Computed values

orthorhombic BiNaO3 [Cmcm, no. 63], gap: HSE06, wavelength: 589, thickness: 500 / r²SCAN with independent particles and HSE06's gap / spread of the onset of absorption between polarisations 0.27 eV / absorption coefficient at 589 nm 1.06 per μm / limiting solar efficiency of a film 500 nm thick 18.2 % / electronic permittivity by independent particles 4.58
Ba2IrTaO6 [Fm-3m], gap: HSE06, wavelength: 589, thickness: 500 / r²SCAN with independent particles and HSE06's gap / spread of the onset of absorption between polarisations 0.00 eV / absorption coefficient at 589 nm 0.00 per μm / electronic permittivity by independent particles 5.22 / Abbe number 22.7